optB88-vdW//rev-vdW-DF2 gives the reaction RhCp(CO)2* → Rh(CO)2* + (Cp)* on Rh(111) precovered with 5.1 H per nm² (slab area 1.57 × 10⁻¹⁴ cm² per cell) (remark: the same calculation in rev-vdW-DF2 missed its lab check on clean surfaces' barriers; only an estimate, as no saddle converged; DFT didn't follow the whole path) an E_a from the adsorbed reactant of 0.56 eV and an E_TS − E(gas-phase reactant) of -2.57 eV.

RPBE//rev-vdW-DF2 gives the surface reaction Ta(HBr)NBr* → TaNBr* + HBr* on the N termination of ε-phase TaN(10-11) an E_a from the adsorbed reactant of 0.08 eV.

r²SCAN+rVV10//rev-vdW-DF2 predicts that the reaction Mo(NH2)Br4* → MoBr4* + NH2* on Mo/N-terminated β-Mo2N(001) (remark: the same calculation in rev-vdW-DF2 missed its lab check; may include the slab's own magnetism) has an E_a from the adsorbed reactant of 1.10 eV.

RPBE//rev-vdW-DF2 predicts that SiF4(a) → SiF3(a) + F(a) on the Mo(110) facet (remark: the saddle is mainly another motion than the bond's breaking; the reactant is unbound in this method, so this means little) has an E_a from the adsorbed reactant of 0.50 eV.

rev-vdW-DF2 predicts that CH2CHC(a) → CHCHC(a) + H(a) on the Ir(211) facet (remark: this method missed its lab check) has an E_a from the adsorbed reactant of 0.20 eV.

rev-vdW-DF2 gives CH3CC(O)CHC(ads) → CH3C(ads) + CCHCO(ads) on Ru(0001) (remark: this method missed its lab check) an E_a from the adsorbed reactant of 0.33 eV.

rev-vdW-DF2 predicts that the surface reaction Ru(PF3)4_ads → Ru(PF3)3_ads + PF3_ads on RuAl(100), Al termination (remark: this method missed its lab check) has an E_a from the adsorbed reactant of 1.05 eV.

RPBE//rev-vdW-DF2 gives scission of CH2NH* into CH2N* and H* on the (011) face of IrSi terminated by Si (axes b < a < c) an E_a from the adsorbed reactant of 0.94 eV and an E_TS − E(gas-phase reactant) of -0.02 eV.

RPBE//rev-vdW-DF2 predicts that SiHCl(a) → SiCl(a) + H(a) on the Cu(111) facet has an E_a from the adsorbed reactant of 0.25 eV.

optB88-vdW//rev-vdW-DF2 gives the reaction CH4* → CH3* + H* on Al/Ni-terminated NiAl(110) (remark: the same calculation in rev-vdW-DF2 missed its lab check) an E_a from the adsorbed reactant of 1.46 eV and an E_TS − E(gas-phase reactant) of 1.32 eV.

rev-vdW-DF2 gives the reaction AlH3(N(CH3)3)* → AlH2(N(CH3)3)* + H* on Al-terminated θ-CuAl2(001) precovered with 21.9 Cu per nm² (slab area 1.46 × 10⁻¹⁴ cm² per cell) (remark: this method missed its lab check on clean surfaces' barriers; the surface itself rearranges; the layer rearranges into a lower form than its reference; an adsorbed state may be short-lived; it may split as it lands; the layer has a lower arrangement that the search missed; the barrier may be far too high, as the path may not begin at the reactant's lowest pose; counts from the reactant's rearranged layer; the top may be too high, as its layer is in a higher form than the reactant's; the layer is metastable) an E_a from the adsorbed reactant of 0.45 eV.

rev-vdW-DF2 predicts that the reaction CHNH* → CNH* + H* on Si-terminated tetragonal MoSi2(112) (remark: this method missed its lab check) has an E_a from the adsorbed reactant of 1.08 eV.

optB88-vdW//rev-vdW-DF2 gives the surface dissociation step SiClN(CH3)2* + * → SiN(CH3)2* + Cl* on Co/Si-terminated CoSi(100) (remark: the same calculation in rev-vdW-DF2 missed its lab check; the saddle has no imaginary mode on a rigid slab; an earlier saddle may be higher) an E_a from the adsorbed reactant of 0.42 eV.

r²SCAN+rVV10//rev-vdW-DF2 predicts that surface decomposition of TaBr5* to TaBr4* + Br* on the Si termination of TaSi2(10-12) (remark: the same calculation in rev-vdW-DF2 missed its lab check) has an E_a from the adsorbed reactant of 0.21 eV and an E_TS − E(gas-phase reactant) of -2.01 eV.

rev-vdW-DF2 gives SiH2F* → SiHF* + H* on the Si-terminated tetragonal WSi2(112) surface (remark: this method missed its lab check) an E_a from the adsorbed reactant of 0.51 eV.

r²SCAN+rVV10//rev-vdW-DF2 gives the reaction CH3C* → CH3* + C* on Si-terminated C54-TiSi2(111) (remark: the same calculation in rev-vdW-DF2 missed its lab check) an E_a from the adsorbed reactant of 1.33 eV.

RPBE//rev-vdW-DF2 gives the reaction Pt(MeCp)(CH3)* → Pt(CH3)* + (MeCp)* on Pt(111) an E_a from the adsorbed reactant of 0.57 eV.

r²SCAN+rVV10//rev-vdW-DF2 predicts that CHCCH(ads) → CHC(ads) + CH(ads) on W(110) (remark: the same calculation in rev-vdW-DF2 missed its lab check) has an E_a from the adsorbed reactant of 0.36 eV.

rev-vdW-DF2 gives AlH(CH3)2* dissociation to AlH(CH3)* and CH3* on Al–Sc-terminated Al3Sc(111) with an adlayer of 16.4 Al atoms nm⁻² (slab area 1.16 × 10⁻¹⁴ cm² per cell) (remark: this method missed its lab check on clean surfaces' barriers; the surface itself rearranges; the layer rearranges into a lower form than its reference; an adsorbed state may be short-lived; counts from the reactant's rearranged layer) an E_a from the adsorbed reactant of 0.46 eV.

rev-vdW-DF2 predicts that the surface reaction B2(ads) → 2 B(ads) on Si-terminated PtSi(011) (lattice constants b < a < c) (remark: this method missed its lab check; the saddle has no imaginary mode on a rigid slab; the barrier may be too low, as DFT didn't follow the whole path) has an E_a from the adsorbed reactant of 1.31 eV.

r²SCAN+rVV10//rev-vdW-DF2 gives splitting of cyclo[CH(SiI3)CHCHCHCH]* into cyclopentadienyl* and SiI3* on CsCl-type RuSi(110) with mixed Ru/Si termination (remark: the same calculation in rev-vdW-DF2 missed its lab check) an E_a from the adsorbed reactant of 0.90 eV and an E_TS − E(gas-phase reactant) of -0.81 eV.